First-principles data

an extra He atom in amorphous W2N, mean over cells, most stable site half filled in equilibrium with ideal He gas
functional: RPBE on rescaled r2SCAN geometries
remark: not checked against measurements; a cell of the glass isn't fully settled; a learned potential made the glass
log10 gas pressure (bar, 25 °C): 26.7
log10 gas pressure (bar, 100 °C): 22.5
log10 gas pressure (bar, 400 °C): 15.2